Simulation summary

DFT (r2SCAN) gives Nd4Ti3O12 (space group R-3) an electronic contribution to the dielectric constant of 5.45, a lowest zone-center optical phonon frequency of 78 cm^-1, a max. Gamma-point phonon frequency (incl. LO/TO splitting) of 767 cm^-1 and a mean infrared-active phonon frequency of 116 cm^-1. DFT (r2SCAN) gives NaCaScF6 (space group P312) a calculated minimum direct energy gap of 7.73 eV. hybrid DFT (HSE06) predicts that GaSBr (space group Pnma) has a calculated minimum direct energy gap of 3.34 eV. HSE06+D3 gives Bi2Te3 (space group R3m) a calculated minimum direct energy gap of 0.51 eV, a theoretical density of 8.11 g cm⁻³ and a formation energy with respect to competing phases of 21 meV per atom. As measured, Bi2Te3 (R-3m) has a smallest direct gap of 0.18 eV. As measured, Bi2Te3 (tellurobismuthite, R-3m) has a density of 7.65 g/cm³. r2SCAN+rVV10 gives InGeS3 (space group R-3) a m_e* of 0.22 m_0. DFT (r2SCAN) gives LaAgAl3 (space group I4mm) a theoretical density of 5.16 g cm⁻³, a formation energy with respect to competing phases of -29 meV per atom, a cohesive energy E_c of 3.98 eV atom⁻¹ and an electronic density of states at the Fermi level N(E_F) of 0.26 per eV per atom. PBEsol, harmonic gives BaTa2O6 (space group P-31m) a PBEsol frequency of the lowest zone-center optical mode (imaginary given as negative) of 22 cm^-1, a GGA-PBEsol frequency of the top Gamma-point phonon excluding the LO shift of 758 cm^-1, a PBEsol-calculated frequency of the lowest-lying cell-doubling phonon (negative for an unstable mode) of 21 cm^-1, a most negative imaginary-mode wavenumber calculated with the PBEsol functional (0 if none) of 0 cm^-1, a highest phonon frequency calculated with PBEsol of 761 cm^-1 and a ⟨ω_ph⟩ from PBEsol of 342 cm^-1. DFT (r2SCAN) predicts that Hf3GeO8 (space group I-42m) has an electronic contribution to the dielectric constant from r2SCAN of 4.52. DFT (r2SCAN) gives ThHf(CN2)N2 (space group Cmcm) an ε_s of 25.8. hybrid DFT (HSE06) gives InSnF3 (space group R3m) a calculated minimum direct energy gap of 2.24 eV. DFT (r2SCAN) predicts that Cs2SnF4 (space group Cmcm) has a theoretical density of 4.33 g cm⁻³, a formation energy with respect to competing phases of 39 meV per atom and a cohesive energy E_c of 3.88 eV atom⁻¹. r2SCAN+rVV10 predicts that Ag3InSe2I2 (space group P-4m2) has a net spin moment of 0.00 Bohr magnetons per atom.